Task: estimate the r2SCAN meta-GGA result for Zr2Au3 [P4/nmm, no. 129].
Answer: shear modulus G 55 GPa and Young's modulus (Y) 147 GPa

Task: estimate the the study of a defect in DD-RSH-CAM (with r2SCAN's lattice and size correction) result for cadmium in an interstitial position in zincblende gallium arsenide [F-43m, no. 216].
Answer: distance of the deepest charge transition level from the closer band edge, calculated with DD-RSH-CAM 0.38 eV